Formula	Space group	System	Theory	Calculated band-gap energy [eV]
TaNbS4	P-3m1, No. 164	superlattice period 2 + 2	HSE06+D3(BJ)	0.00
Ag2SnP2	P-3m1, No. 164	-	DFT (LDA)	0.00